DFT results

Formula, Space group, Theory, Remark, Computed direct band gap [eV]
In₂AlAsSb₂, #119, DFT (LDA), doubtful: the gap is so narrow that the bands may be crossed or inverted, 0.097